Q: What does HSE06 hybrid DFT give for a neutral N vacancy defect (next to 6 Mo) in Mo₆Ti₂CN₃ (space group C2, no. 5) (36-atom cell)?
A: The density of electronic states g(E) within roughly 0.4 eV on either side of the Fermi level is 0.376 states/eV per atom.